First-principles data

amorphous InGaZnO4 of low density (4.75 g/cm³), O atom (bonded to 1 In and 2 Zn; 3.29 Å from the defect) at interstitial H (charge -1; as a hydroxyl; nearest metals Zn at 2.6 Å, Zn at 2.6 Å, In at 2.7 Å, Ga at 2.8 Å and Ga at 3.1 Å)
functional: r²SCAN
remark: not checked against measurements; a learned potential made the glass; metals trap two of the electrons, and in HSE06 such forms are almost never as stable as charge +1; without the cell's charged background, about 0.2 eV higher per unit of positive charge; with the core hole its sign may differ
ΔEB(O 1s, initial state) with respect to the pristine-film O average: -0.36 eV
O 1s binding energy shift without final-state effects, relative to the same atom in the absence of the defect: 0.08 eV

wurtzite AlN with 12.5% Zn and 12.5% Hf on the cation sublattice, stress-free, one quasi-random Al36Zn6Hf6N48 cell
functional: PBEsol
remark: the same calculation in r2SCAN+rVV10 missed its lab check
optical dielectric constant normal to the c-axis: 5.28
ε∞,∥: 5.62

bixbyite In2O3 (Ia-3), O self-interstitial, in its lowest form at each charge
functional: HSE06
remark: not checked against measurements
relaxation volume at charge +1, Fermi level at the top of the valence band: 9.8 Å³
relaxation volume in charge state +1 with the Fermi level at the conduction band minimum: 15.8 Å³

monoclinic HfO2, Li-on-Hf substitution, charge -2, spin 1/2, about C1 symmetry, nucleus: O with 3 Hf at 2.04 to 2.18 Å, 2.73 Å from the atom with the most spin
functional: r2SCAN on HSE06 geometries
remark: this charge is never the stable one
electric quadrupole interaction constant eQV_zz/h of O-17: 1.14 MHz
spin density integrated over the atom's Voronoi cell: 0.049 electrons

4H-SiC, defect pair of a Cl-on-C substitution and a vacancy on the Si sublattice, 4H polytype, charge 0, spin 1/2, on the hexagonal site of C and the quasi-cubic site of Si, about C1 symmetry, nucleus: Si with 4 C at 1.83 to 1.90 Å, 1.83 Å from the atom with the most spin
functional: r2SCAN on HSE06 geometries
spin density integrated over the atom's Voronoi cell: 0.004 electrons

lone Fe atom on free-standing graphene with a V3 trivacancy
functional: rev-vdW-DF2 on r2SCAN+rVV10 geometries
remark: the same calculation in r2SCAN+rVV10 missed its lab check
adsorption energy at the most stable site, relative to the isolated atom (positive = bound): 6.28 eV
energy at the most stable site relative to an adatom on the pristine sheet: -5.74 eV

V_O–2H complex near the a-Al2O3/bixbyite In2O3(001) interface, 4.7 Å into the bixbyite In2O3 from interface 1
functional: r²SCAN
remark: one site in one model; shallow levels aren't counted; the passivant doesn't stay bonded at the defect
lowest-energy charge state when the Fermi level lies at the valence band edge of bixbyite In2O3: 4 e
thermodynamically stable charge state q at EF = Ec of bixbyite In2O3: 2 e

amorphous oxide with a metal composition of In:Ga:Zn = 2:2:1, O atom (bonded to 2 In and 1 Ga; 3.91 Å from the defect) at interstitial H (charge -1; as a hydroxyl; nearest metals In at 2.6 Å, In at 2.6 Å, In at 2.7 Å, Ga at 2.8 Å and In at 2.8 Å)
functional: r²SCAN
remark: not checked against measurements; a learned potential made the glass; it may ionize in a larger cell; metals trap two of the electrons, and in HSE06 such forms are almost never as stable as charge +1; without the cell's charged background, about 0.2 eV higher per unit of positive charge; with the core hole its sign may differ
ΔEB(O 1s, initial state) with respect to the pristine-film O average: -0.31 eV
O 1s binding energy shift without final-state effects, relative to the same atom in the absence of the defect: -0.12 eV

bare TiN(100), reaction RuCp2 → C10H9Ru* + H* (by C-H scission, on the surface's metal atoms; RuCp2 = bis(cyclopentadienyl)ruthenium) at a full inhibitor layer of trimethoxy(propyl)silane (bound by Si(nPr)(OMe)3 → SiC5H13O2* + CH3O*; 1.7 per nm²), less one molecule per cell,, 1.78 nm² cell
functional: optB88-vdW//r2SCAN+rVV10
remark: not checked against measurements; from a constrained structure, not a true saddle
apparent barrier (transition state vs. separated reactants): -0.27 eV
ETS − EIS, with the adsorbed state as initial state (IS): 0.76 eV
shift of the transition-state energy by the inhibitor, inhibited less uninhibited surface, each at its best site: -0.95 eV

polar orthorhombic (Pca21) HfO2 with Ce on 6.25% of the cation sites, with the dopants filling adjacent cation planes in turn, normal to the polar phase's c axis, stress-free, Hf30Ce2O64 cell, single domain, axis 1 the long one and 3 along the polarization as counted from fluorite
functional: LDA
remark: not checked against measurements
stiffness coefficient C11: 414 GPa
stiffness coefficient C22: 411 GPa
stiffness coefficient C33: 391 GPa
stiffness coefficient C23: 142 GPa
stiffness coefficient C13: 134 GPa
stiffness coefficient C12: 172 GPa

a-SiO2 (4.1 OH/nm²), reaction O-[C4H12NSi]* + Ti(NMe2)4 → O-Ti(NMe2)3* + [C4H12NSi]NMe2 (Ti(NMe2)4 = tetrakis(dimethylamido)titanium) at a full inhibitor layer of bis(dimethylamino)dimethylsilane (bound by SiMe2(NMe2)2 + H* → SiC4H12N* + C2H7N; 2.1 per nm²), 1.45 nm² cell
functional: r2SCAN+rVV10
remark: not checked against measurements; one patch of a glass that a learned potential made; the slab has a lower form
reaction energy with the products still adsorbed, referenced to the separated reactants: 0.53 eV
net reaction energy with reactants and products at infinite separation: -0.20 eV

rutile-phase SnO2, stress-free, space group P42/mnm, the ideal rutile cell's axes a ≤ b
functional: PBEsol on r2SCAN+rVV10 geometries
remark: this method missed its lab check
clamped-ion permittivity ε∞,a: 4.49
clamped-ion permittivity along the b axis: 4.49
ε∞ along c: 4.83